First-principles data

Q: What does r²SCAN give for zinc aluminum sulfide (ZnAl₂S₄) (P1, triclinic)?
A: The mass density is 2.81 g/cm3, the E_hull (compound itself excluded from the hull) is 58 meV per atom and the E_coh is 4.07 eV atom⁻¹.
Experiment gives ZnAl2S4 (β', P63mc) a density of 2.63 g/cm³ (298 K).

Task: estimate the r2SCAN+rVV10 result for ScInF₆ (P312, trigonal).
Answer: mass density 3.54 g/cm3, E_hull (compound itself excluded from the hull) 144 meV per atom and E_coh 4.93 eV atom⁻¹